According to hybrid DFT (HSE06), Ti3ReNi2 (space group P4/mmm) (-1.5% uniaxial strain along [100]) (remark: without LO-TO splitting) has a top optical phonon of 331 cm⁻¹.